crystal  space group  system  method  result
Ir3PtCu4  #12  -  r²SCAN  lattice constant a 7.414 Å; unit-cell edge length b 7.499 Å; lattice parameter c 5.282 Å
Rh5Pt3(110) slab  #123  3.8 Å film  GGA-PBEsol  mean density of states in a window of roughly ±0.2 eV centred on E_F 1.919 states/eV per atom
IrInO4  #13  Vac_Ir^0 center, 24-atom cell  AM05  mean density of states in a window of roughly ±0.4 eV centred on E_F 0.678 states/eV per atom
Pd7WAl16  #123  far pair  revTPSS  mean density of states in a window of roughly ±0.4 eV centred on E_F 0.406 states/eV per atom